Q: What does r2SCAN with HSE06's opening give for amorphous SiO2/largely crystalline HfO2 with an oxide layer of 50% Mg and 50% U (remark: a learned potential made the glass)?
A: The calculated slab energy gap (Ec − Ev) is 2.583 eV.